{"compound": "Mg4SnGeSi2N8", "space_group": "P1", "method": "PET-OMAD-S (machine-learned potential)", "bulk modulus [GPa]": 153}
{"compound": "sodium bismuth oxide (NaBiO2)", "space_group": "C2/c", "system": "(001) facet, film thickness 9.6 Å", "method": "LAK", "theoretical minimum direct band gap [eV]": 2.381}
{"compound": "MgCd2STe2", "space_group": "I-4m2", "system": "H(i) (q = 0) center, 30-atom supercell, elemental reference states", "method": "DFT-r2SCAN", "remark": "doubtful: it includes the strain energy of another functional's geometry", "E_f [eV]": 1.69}
{"compound": "intermetallic BaCu", "space_group": "P63/mmc", "system": "(10-10) facet, film thickness 7.7 Å", "method": "DFT-r2SCAN", "γ_surf [J/m²]": 0.62}
{"compound": "3R-ZrCl2", "system": "2D sheet, 2 layers thick", "method": "PBE+rVV10L", "conduction band minimum below the vacuum level [eV]": 3.11}
{"compound": "scandium gold silicide (ScAuSi)", "space_group": "P-6m2", "system": "(11-20) facet, film thickness 4.2 Å", "method": "DFT-r2SCAN", "average nearest-neighbour interatomic distance [Å]": 2.611, "film thickness (nucleus to nucleus) [Å]": 2.227, "minimum distance between any two atoms [Å]": 2.536}
{"compound": "tetragonal WSi2", "space_group": "I4/mmm", "system": "neutral N interstitial, 27-atom cell", "method": "DFT-PBE", "largest displacement of a host atom [Å]": 0.225}
{"compound": "CaF2-type CoSi2", "system": "Al(Si) center, substitution level 1/16", "method": "DFT-PBE", "DOS near EF (about ±0.4 eV) [states/eV per atom]": 0.395}
{"compound": "BN", "space_group": "P-6m2", "system": "2D sheet, 3 layers thick", "method": "DFT-HSE06", "conduction band minimum below the vacuum level [eV]": 0.82, "experiment": "BN (cubic, F-43m): electron affinity = -0.3 eV"}
{"compound": "Sc2MgS4 thiospinel", "method": "PET-OMAD-S (machine-learned potential)", "bulk modulus [GPa]": 71}
{"compound": "LiBeAs", "space_group": "P4/nmm", "system": "Se substituting for As, 1 in 8", "method": "HSEsol", "remark": "doubtful", "net spin magnetic moment per cell [μ_B]": 0.500, "largest local magnetic moment (spin contribution) [μ_B]": 0.023}
{"compound": "TiNbO4", "space_group": "Cmmm", "system": "(010) surface, 6.8 Å film", "method": "MACE-MPA-0 (machine-learned potential)", "γ_surf [J/m²]": 0.43}
{"compound": "ordered Sn0.25Si0.75", "space_group": "Pmn21", "system": "(100) facet, hydrogen-terminated film, 10.1 Å thick", "method": "DFT-r2SCAN", "ionisation energy [eV]": 4.76}
{"compound": "A-La2O3", "system": "(0001) facet, film thickness 18.1 Å", "method": "DFT-PBEsol", "theoretical band gap [eV]": 3.91, "experiment": "bulk La2O3 (P-3m1): band gap = 6.0 eV (approximate)"}
{"compound": "AsP", "system": "thin film exposing the (11-20) face, ≈9-Å-thick layer", "method": "DFT-PBE", "conduction band minimum below the vacuum level [eV]": 4.85}
{"compound": "tantalum nitride (TaN)", "space_group": "P-62m", "system": "(10-10) facet, film thickness 16.3 Å", "method": "DFT (LDA)", "γ_surf [J/m²]": 3.16}